Calculated properties

We ran HSE06 hybrid DFT on ottemannite tin sesquisulfide (-0.5% (001) biaxial strain) and found that its calculated minimum direct band gap is 1.351 eV.
When TaIrCoAl intermetallic (space group R3m, No. 160) (-3% (110) biaxial strain) is calculated with MACE-MPA-0 (machine-learned potential), the mean atomic volume is 13.8 Å^3/atom.
We ran DFT (PBEsol) on magnesium zirconium carbide (MgZr₂C) (space group P6₃/mmc, No. 194) and found that its N(E) within ~0.2 eV of E_F is 0.764 states/eV per atom, its elastic modulus C11 is 199.4 GPa, its elastic modulus C12 is 75.70 GPa, its elastic modulus C13 is 33.59 GPa, its elastic modulus C33 is 156.7 GPa and its elastic modulus C44 is -3.20 GPa.
We ran r2SCAN meta-GGA on TiCuZnCd intermetallic (space group Pmmm, No. 47) (lattice parameters set to TiCuZnAl values) (remark: without LO-TO splitting) and found that its highest optical phonon frequency at Γ is 308 1/cm.
We ran HSE06 hybrid DFT on aluminum and found that its N(E) within ~0.2 eV of E_F is 0.349 states/eV per atom and its mean Fermi speed is 15.95 10⁵ m/s.
When NbIn₂ intermetallic (space group P4/mmm, No. 123) is calculated with r2SCAN meta-GGA, the ρ_ab (phonon-limited, 300 K) is 14.01 micro-ohm cm, the c-axis electron-phonon resistivity at 300 K is 88.15 micro-ohm cm, the λ is 0.276 and the electron mean free path λ (300 K) is 10.35 nm.
When rubidium barium arsenide (RbBaAs) (space group P4/nmm, No. 129) is calculated with HSE06 hybrid DFT, the calculated bandgap energy is 1.29 eV.
When ordered Si₀.₅Ge₀.₅O₂ (space group C2/c, No. 15) is calculated with r2SCAN meta-GGA, the avg. distance from Si to its 4 NNs is 1.620 Å and the avg. distance from Ge to its 4 NNs is 1.730 Å.
When F₂O₆P₂Zr (space group P3̄m1, No. 164) is calculated with rVV10 (remark: doubtful), the CBM effective mass is 1.08 m_0.
We ran r2SCAN meta-GGA on K₄NiS₈Sb₂ (space group P1̄, No. 2) and found that its mean atomic volume is 28.7 Å^3/atom.
When Zr₂AuAl₃ intermetallic (space group R3̄m, No. 166) is calculated with GAM, the formation energy from the elements is -0.55 eV per atom.
We ran HSE06 hybrid DFT on VMo₂W₃ intermetallic (space group P4/mmm, No. 123) and found that its mean atomic volume is 15.2 Å^3/atom.